DFT results

Hf2O in Pnnm by the bands' velocities (r2SCAN, with PBEsol's spin-orbit correction) => r2SCAN plasma frequency 2.97 eV
LiInS2 in Pna2_1 by r2SCAN's bands fitted to HSE06's (with spin-orbit coupling) => band gap used in the calculation (HSE06 with spin-orbit coupling) 3.30 eV
Sc6MoO12 in R-3 by r2SCAN+rVV10 => net spin moment 0.00 μB/atom
Ti3BiTe in P4/nmm by DFT (r2SCAN) => formation energy -0.38 eV per atom